First-principles data

## polar orthorhombic (Pca21) Hf₀.₅Zr₀.₅O₂ with Mg on 3.12% of the cation sites and compensating vacancies on 1.56% of the O sites, (111) film, equibiaxial strain +1%, one SQS realization, cell contents Zr₁₆Hf₁₅MgO₆₃
DFT (PBEsol) results
remark: not checked against measurements
lattice constant a: 5.258 Å
lattice constant b: 5.059 Å
lattice constant c: 5.080 Å

## rearranged, fluorinated (10-10) surface of wurtzite ZnO with fluorine on it, after adsorbing 4.5 molecules of HF per square nanometer, removal of one surface atom as H2O(g), periodic surface cell, 1.34 nm² in area
HSE06//r2SCAN+rVV10 results
remark: not checked against measurements; a rebuilt layer, which a real surface needn't reach; an upper bound
removal energy (at the easiest site found, with any ligands taken from the surface): 1.16 eV

## aqueous cleavage of the Si-Si bond of SiF-Si under the dimer of a nine-atom cage cut from Si(100) and capped with H (a cluster model of silicon) by F⁻, 3 added explicit waters, c(etchant) = 1 mol/L, along the associative path
LC-ωPBE-D3(BJ)/SMD//B3LYP-D4 results
remark: this method missed its lab check; no saddle was found, so a constrained structure stands in for it
Gibbs energy of the second transition state relative to the separated reactants (Si-Si breaks, 25 °C): 81.0 kJ/mol
Gibbs energy of the third transition state relative to the separated reactants (Si-O forms, 25 °C): 95.9 kJ/mol

## W [Im-3m], in uniaxial strain normal to (100), lateral lattice held
DFT (PBEsol) results
remark: past the first instability in r2SCAN
true tensile stress (at 18% tensile strain): 49.9 GPa
true tensile stress (at 21% tensile strain): 52.3 GPa
true tensile stress (at 24% tensile strain): 53.9 GPa
true tensile stress (at 27% tensile strain): 54.7 GPa
true tensile stress (at 30% tensile strain): 54.7 GPa
true tensile stress (at 33% tensile strain): 54.2 GPa

## clean Ru(0001), reaction C5H7O2* + H2O → Hacac + OH* at a full inhibitor layer of acetylacetone (enol) (bound by Hacac → C5H7O2* + ½ H2; 2.5 per nm²), 1.57 nm² of surface per supercell
r2SCAN+rVV10 results
lower bound on the transition state's imaginary frequency: 1021 cm-1
zero-point correction to the transition-state energy (relative to the separated reactants): -0.02 eV

## H_i defect in amorphous In-Ga-Zn oxide, cation ratio In:Ga:Zn = 3:2:1, model 1 (174 atoms/cell), Fermi level at EC, reservoir ½H₂
DD-PBE0 results
remark: a learned potential made the glass; the activation energy is too high, to judge by measurements
lowest formation energy plus long-range migration barrier (charge +1): 0.50 eV

## GeH(SiH₃)₂-SiH₃ + CH3C(O)OOH reaction in water (Ge-Si bond oxidation, cluster model of SiGe), 3 additional explicit water molecules, 1 M etchant, single-step oxidation
ωB97M-V/C-PCM//B3LYP-D4 results
remark: this method missed its lab check; the change with temperature is unreliable; ωB97M-V's barriers for Ge and SiGe are far above those from measured etch rates
log10 of the Eyring rate per bond in s⁻¹ (80 °C, 1 mol/L of etchant): -8.0

## TiN (100), bare, WF6 adsorbed on a full inhibitor layer of aniline (bound by aniline → C6H6N* + ½ H2; 4.5 per nm²), 1.78 nm² of surface per supercell
transition-state theory on optB88-vdW//r2SCAN+rVV10 results
remark: not checked against measurements; with estimated vibrations
Arrhenius activation energy of molecular desorption (400 °C): 0.50 eV
log10 of the rate constant of molecular desorption in s⁻¹ (250 °C): 10.6
log10 of the rate constant of molecular desorption in s⁻¹ (400 °C): 11.7
log10 of the rate constant of molecular desorption in s⁻¹ (550 °C): 12.4

## gas-phase reaction AlMe3(SMe2) → AlMe3 + Me2S
ωB97M-V//PBE0-D3(BJ) results
remark: this method missed its lab check
bond dissociation enthalpy at 298 K: 70.3 kJ/mol
Gibbs energy of reaction at 298 K and 1 bar: 24 kJ/mol
Gibbs energy of reaction at 500 K and 1 bar: -7 kJ/mol
Gibbs energy of reaction at 700 K and 1 bar: -37 kJ/mol

## gaseous RuF6, name: ruthenium hexafluoride
ωB97M-V//ωB97X-D3(BJ) results
remark: not checked against measurements
vertical electron affinity: 6.62 eV

## Ca5 Hg3 [I4/mcm], r²SCAN geometry
HSE06 + Boltzmann transport with a constant mean free path results
remark: not checked against measurements
transverse orbital magnetoresistance Δρ/ρ (averaged over three axes, with field times mean free path at 100 T nm): 7.9 %
transverse orbital magnetoresistance Δρ/ρ (averaged over three axes, with field times mean free path at 1000 T nm): 120 %
longitudinal orbital magnetoresistance Δρ/ρ (averaged over three axes, with field times mean free path at 100 T nm): 3.5 %
longitudinal orbital magnetoresistance Δρ/ρ (averaged over three axes, with field times mean free path at 1000 T nm): 33 %

## Te-substitutional Co in freestanding ML 2H-MoTe₂
hybrid DFT (HSE06) results
remark: such values missed their lab check
transition level above valence band (+1/0): 0.33 eV
transition level below conduction band (+1/0): 1.24 eV
transition level relative to the vacuum level (+1/0): -4.89 eV
transition level above valence band (0/-1): 1.07 eV
transition level below conduction band (0/-1): 0.50 eV
transition level relative to the vacuum level (0/-1): -4.14 eV